Computed values

- orthorhombic GaLuO$_{3}$: DFT-PBEsol ΔH$_{f}$ -2.80 eV per atom
- La5P4Sb (C2/m), -0.5% biaxial strain in the (001) plane: DFT-PBEsol lattice constant a 14.18 Å, b 4.255 Å, c lattice constant 10.59 Å, volumetric mass density 5.621 g/cc, average nearest-neighbor distance 2.975 Å, smallest first-neighbour distance of antimony 3.139 Å
- TlSe-type In$_{0.5}$Ga$_{0.5}$Se (I4/mcm), +3.6% equibiaxial strain in (001): DFT-HSE06 computed VBM–CBM gap 0.34 eV
- monoclinic Al$_{2}$O$_{7}$Sn$_{2}$ (C2/c): DFT-PBEsol volume 13.0 Å^3/atom
- triclinic O$_{8}$P$_{2}$Zn$_{3}$ (P-1), uniaxially strained by -2.25% along [010]: N12 effective mass of electrons 0.46 m₀
- LiNbPtZn (F-43m): PET-OMat-S (machine-learned potential) volume 14.9 Å^3/atom
- tetragonal AlB$_{4}$N$_{5}$ (I-4m2), -0.5% equibiaxial strain in (100): DFT-PBEsol strain energy per atom 0.961 meV per atom, average in-plane normal stress (+ tensile, − compressive) -4.443 GPa
- orthorhombic ordered In$_{0.25}$Al$_{0.75}$As$_{0.25}$Sb$_{0.75}$ (Amm2): r2SCAN+D3(BJ) hole conductivity effective mass (directional harmonic mean) 0.176 m₀, median energy of optical transitions 3.954 eV